First-principles data

Within r2SCAN meta-GGA, monteponite (cadmium monoxide) is found to have a longitudinal speed of sound in a polycrystal of 5.204 km/s, a transverse speed of sound in a polycrystal of 2.538 km/s and an elastic Debye temperature of 359.4 K. Experimentally, it has a Debye temperature of 450 K.
Within MACE-MPA-0 (machine-learned potential), AgAl₇ (No. 225) is found to have a longitudinal speed of sound in a polycrystal of 5.508 km/s, a transverse speed of sound in a polycrystal of 2.455 km/s and an elastic Debye temperature of 323.4 K.
Within DFT (PBEsol), FePt₃Ni₂ (No. 65) is found to have a longitudinal speed of sound in a polycrystal of 4.929 km/s, a transverse speed of sound in a polycrystal of 2.598 km/s and an elastic Debye temperature of 367.1 K.
Within PET-OMat-S (machine-learned potential), Ni₇Ag (No. 225) is found to have a longitudinal speed of sound in a polycrystal of 5.604 km/s, a transverse speed of sound in a polycrystal of 2.942 km/s and an elastic Debye temperature of 432.6 K.
Within r2SCAN meta-GGA, Ni₇Cd (No. 225) (on the lattice of Ni7Zn) (remark: doubtful) is found to have a longitudinal speed of sound in a polycrystal of 6.332 km/s, a transverse speed of sound in a polycrystal of 3.215 km/s and an elastic Debye temperature of 486.0 K.
Within AM05, K2HfPoO6 (Fm-3m) is found to have a longitudinal speed of sound in a polycrystal of 6.126 km/s, a transverse speed of sound in a polycrystal of 3.848 km/s and an elastic Debye temperature of 521.2 K.
Within SevenNet-0 (machine-learned potential), Ti₃HfO (No. 221) is found to have a longitudinal speed of sound in a polycrystal of 5.186 km/s, a transverse speed of sound in a polycrystal of 1.607 km/s and an elastic Debye temperature of 219.4 K.
Within PET-OMat-S (machine-learned potential), HfMnRhFe (F-43m) (remark: doubtful: the cell is unstable against strain in DFT) is found to have a longitudinal speed of sound in a polycrystal of 4.497 km/s, a transverse speed of sound in a polycrystal of 2.264 km/s and an elastic Debye temperature of 309.4 K.
Within DFT (PBEsol), NbMnGa (No. 107) is found to have a longitudinal speed of sound in a polycrystal of 5.407 km/s, a transverse speed of sound in a polycrystal of 2.470 km/s and an elastic Debye temperature of 343.5 K.
Mn4Fe2InGa (Pmmm) was studied in DFT (PBEsol), where its longitudinal speed of sound in a polycrystal equals 5.012 km/s, its transverse speed of sound in a polycrystal equals 2.602 km/s and its elastic Debye temperature equals 373.3 K.
ScInBr6 (Fm-3m) was studied in PET-MAD-S 1.6+D3(BJ) (machine-learned potential), where its longitudinal speed of sound in a polycrystal equals 4.000 km/s, its transverse speed of sound in a polycrystal equals 2.082 km/s and its elastic Debye temperature equals 207.9 K.
half-Heusler TiNiGe (No. 216) was studied in SevenNet-l3i5 (machine-learned potential), where its longitudinal speed of sound in a polycrystal equals 6.011 km/s, its transverse speed of sound in a polycrystal equals 2.823 km/s and its elastic Debye temperature equals 385.0 K.
Ir₇Cd (No. 225) (on the lattice of Ir7Ga) was studied in HSE06 hybrid DFT, where its longitudinal speed of sound in a polycrystal equals 5.631 km/s, its transverse speed of sound in a polycrystal equals 3.155 km/s and its elastic Debye temperature equals 433.8 K.
Within SevenNet-0 (machine-learned potential), ZrRuFeSn (No. 216) is found to have a longitudinal speed of sound in a polycrystal of 4.339 km/s, a transverse speed of sound in a polycrystal of 1.323 km/s and an elastic Debye temperature of 177.0 K.
Within MEAM (force field), Cr₃Ni (No. 223) is found to have a longitudinal speed of sound in a polycrystal of 6.855 km/s, a transverse speed of sound in a polycrystal of 3.894 km/s and an elastic Debye temperature of 561.4 K.
Within MACE-MPA-0 (machine-learned potential), MgHg3S4 (P-43m) is found to have a longitudinal speed of sound in a polycrystal of 3.452 km/s, a transverse speed of sound in a polycrystal of 1.641 km/s and an elastic Debye temperature of 185.3 K.
Within MACE-MPA-0 (machine-learned potential), LiZrPdIn (No. 215) is found to have a longitudinal speed of sound in a polycrystal of 4.247 km/s, a transverse speed of sound in a polycrystal of 2.345 km/s and an elastic Debye temperature of 297.8 K.
V₇Co (No. 200) was studied in MACE-MPA-0 (machine-learned potential), where its longitudinal speed of sound in a polycrystal equals 5.746 km/s, its transverse speed of sound in a polycrystal equals 2.729 km/s and its elastic Debye temperature equals 391.2 K.
Within PET-OMat-S (machine-learned potential), Pd3Se4 (Fd-3m) is found to have a longitudinal speed of sound in a polycrystal of 3.939 km/s, a transverse speed of sound in a polycrystal of 1.640 km/s and an elastic Debye temperature of 199.0 K.
B1 indium monoarsenide (on the lattice of InP) was studied in PET-OMAD-S (machine-learned potential), where its longitudinal speed of sound in a polycrystal equals 4.430 km/s, its transverse speed of sound in a polycrystal equals 1.988 km/s and its elastic Debye temperature equals 244.5 K. Experimentally, unstrained InAs (F-43m) has a longitudinal speed of sound of 4.28 km/s and a transverse speed of sound of 2.35 km/s. Experimentally, unstrained InAs (sphalerite, F-43m) has a Debye temperature of 262 K (0 K).
Within r2SCAN meta-GGA, TaPd (R-3m) is found to have a longitudinal speed of sound in a polycrystal of 4.466 km/s, a transverse speed of sound in a polycrystal of 2.100 km/s and an elastic Debye temperature of 277.4 K.
Within PET-OMat-S (machine-learned potential), metallic rhodium is found to have a longitudinal speed of sound in a polycrystal of 5.961 km/s, a transverse speed of sound in a polycrystal of 3.412 km/s and an elastic Debye temperature of 467.9 K. Measurements on it find a longitudinal speed of sound of 6190 m/s, a transverse speed of sound of 3.47 km/s and a Debye temperature of 480 K (low-temperature value).
Within PET-MAD-S 1.6 (machine-learned potential), Sc₂Rh₆B (No. 225) is found to have a longitudinal speed of sound in a polycrystal of 5.721 km/s, a transverse speed of sound in a polycrystal of 2.892 km/s and an elastic Debye temperature of 399.4 K.
MnSn (No. 12) was studied in DFT (PBEsol), where its longitudinal speed of sound in a polycrystal equals 4.838 km/s, its transverse speed of sound in a polycrystal equals 2.817 km/s and its elastic Debye temperature equals 358.9 K.